First-principles data

Within EAM (force field), WPd2Ag (P4/mmm) is found to have an elastic constant C44 of 49.07 GPa, a Poisson's ratio (Hill average) of 0.381, a longitudinal speed of sound in a polycrystal of 3.663 km/s, a transverse speed of sound in a polycrystal of 1.607 km/s and an elastic Debye temperature of 212.6 K. Within PET-MAD-S 1.6 (machine-learned potential), Hf4Si2CN (P-3m1) is found to have an elastic constant C44 of 132.2 GPa, a Poisson's ratio (Hill average) of 0.244, a longitudinal speed of sound in a polycrystal of 4.910 km/s, a transverse speed of sound in a polycrystal of 2.856 km/s and an elastic Debye temperature of 380.7 K. Within MACE-MPA-0 (machine-learned potential), tetragonal CaCo2SiPb (I4mm) is found to have an elastic constant C44 of 43.34 GPa, a Poisson's ratio (Hill average) of 0.264, a longitudinal speed of sound in a polycrystal of 3.867 km/s, a transverse speed of sound in a polycrystal of 2.191 km/s and an elastic Debye temperature of 275.7 K. Pt4Pd6LiNi (I4/mmm) was studied in MACE-MPA-0 (machine-learned potential), where its elastic constant C44 equals 82.38 GPa, its Poisson's ratio (Hill average) equals 0.344, its longitudinal speed of sound in a polycrystal equals 4.216 km/s, its transverse speed of sound in a polycrystal equals 2.058 km/s and its elastic Debye temperature equals 280.3 K. In experiments on CuInS2 (I-42d), the Debye temperature is 264 K (bulk). Within GGA-PBEsol, CuAu-ordered CuInS2 (P-4m2) is found to have an elastic constant C44 of 35.62 GPa, a Poisson's ratio (Hill average) of 0.345, a longitudinal speed of sound in a polycrystal of 4.801 km/s, a transverse speed of sound in a polycrystal of 2.334 km/s and an elastic Debye temperature of 283.9 K. tetragonal GaIn3Sb4 (I-42m) was studied in PET-OMat-S (machine-learned potential), where its elastic constant C44 equals 26.00 GPa, its Poisson's ratio (Hill average) equals 0.281, its Vickers hardness (empirical estimate) equals 2.854 GPa, its longitudinal speed of sound in a polycrystal equals 3.400 km/s, its transverse speed of sound in a polycrystal equals 1.876 km/s and its elastic Debye temperature equals 190.6 K. Within GGA-PBEsol, In5P2Sb3 (I-4m2) is found to have an elastic constant C44 of 29.95 GPa, a Poisson's ratio (Hill average) of 0.298, a Vickers hardness (empirical estimate) of 3.540 GPa, a longitudinal speed of sound in a polycrystal of 3.879 km/s, a transverse speed of sound in a polycrystal of 2.080 km/s and an elastic Debye temperature of 220.9 K. Within PET-OMAD-S (machine-learned potential), rhombohedral Cu3Na2KP2 (R-3m) is found to have an elastic constant C44 of 30.19 GPa, a Poisson's ratio (Hill average) of 0.232, a longitudinal speed of sound in a polycrystal of 4.312 km/s, a transverse speed of sound in a polycrystal of 2.547 km/s and an elastic Debye temperature of 314.5 K.